Formula; Symmetry; Functional; Density [g/cm³]; Energy above competing phases [meV/atom]
MoRb3O5; #140; r2SCAN+U; 3.92; 72